Ca2Fe2NSi2 in #12 by r2SCAN => average spin moment ms per Fe site including the moments it induces 2.17 Bohr magnetons
C2CaCuO6 in #2 by r²SCAN+U => average spin moment ms per Cu site including the moments it induces 1 Bohr magnetons
PdPt5Rh4 in #123 by r2SCAN => average spin moment ms per Pd site including the moments it induces 0.27 Bohr magnetons
IrPtSr in #74 by r2SCAN => average spin moment ms per Ir site including the moments it induces 0.14 Bohr magnetons
Cr2Ge2La2N in #12 by r2SCAN (remark: With all its spins parallel, the crystal lies 131 meV per spin above this order in r2SCAN, which is far less than in the model. So its spins don't follow the model, and none of these values can be relied on) => average spin moment ms per Cr site including the moments it induces 2.89 Bohr magnetons
VInSn4 in P4/mcc by r2SCAN (remark: With all its spins parallel, the crystal lies 100 meV per spin above this order in r2SCAN, which is far less than in the model. So its spins don't follow the model, and none of these values can be relied on) => average spin moment ms per V site including the moments it induces 1.65 Bohr magnetons
Cu2NbO8Sr2Y in #123 by r2SCAN => average spin moment ms per Cu site including the moments it induces 0.62 Bohr magnetons
GdH2IO2 in #11 by r²SCAN+rVV10 => average spin moment ms per Gd site including the moments it induces 7 Bohr magnetons
Ba2MnZrS5 in Cmc21 by r2SCAN => average spin moment ms per Mn site including the moments it induces 4.91 Bohr magnetons
RuBr3 in P63/mcm by r2SCAN => average spin moment ms per Ru site including the moments it induces 0.25 Bohr magnetons
MnNbO6Ra2 in #139 by r²SCAN+U => average spin moment ms per Mn site including the moments it induces 4 Bohr magnetons
Ba2NbS6V in #12 by r2SCAN => average spin moment ms per V site including the moments it induces 1.68 Bohr magnetons
Cl6CoCsY in #5 by r²SCAN+U+rVV10 => average spin moment ms per Co site including the moments it induces 3 Bohr magnetons
MgMn2O6W in #14 by r²SCAN+U => average spin moment ms per Mn site including the moments it induces 5 Bohr magnetons
Cd2CeMnO6 in #14 by r²SCAN+U => average spin moment ms per Mn site including the moments it induces 3 Bohr magnetons
Cl6FeZr in #15 by r²SCAN+U+rVV10 => average spin moment ms per Fe site including the moments it induces 4 Bohr magnetons
C2Cr2La in #139 by r2SCAN (remark: With all its spins parallel, the crystal lies 66 meV per spin above this order in r2SCAN, which is far less than in the model. So its spins don't follow the model, and none of these values can be relied on) => average spin moment ms per Cr site including the moments it induces 1.17 Bohr magnetons
CoF3 in I4/mcm by r²SCAN+U => average spin moment ms per Co site including the moments it induces 4 Bohr magnetons
Ag2F8IrPd in #2 by r2SCAN => average spin moment ms per Ir site including the moments it induces 1 Bohr magnetons
AgNi6S8 in #148 by r2SCAN => average spin moment ms per Ni site including the moments it induces 0.40 Bohr magnetons
RbMgMnCl5 in C2/c by r²SCAN+U+rVV10 => average spin moment ms per Mn site including the moments it induces 5 Bohr magnetons
Ce4MoO10 in #166 by r²SCAN+U => average spin moment ms per Mo site including the moments it induces 2 Bohr magnetons
Cd3Cl8Mn in #166 by r²SCAN+U+rVV10 => average spin moment ms per Mn site including the moments it induces 5 Bohr magnetons
F5FeRb2 in #62 by r²SCAN+U => average spin moment ms per Fe site including the moments it induces 5 Bohr magnetons